Within optB88-vdW on rev-vdW-DF2 geometries, an ordered monolayer of the carboxylic acid C12H24O3 (R-COOH → RCOO* + ½ H2, R = 11-hydroxyundecyl) on bare Au(111) (3.92 molecules per nm², 2 per cell) (remark: not checked against measurements; without the herringbone reconstruction) is found to have a ΔE_rxn per molecule (vs uncoated surface + gas, negative if favourable) of -1.18 eV.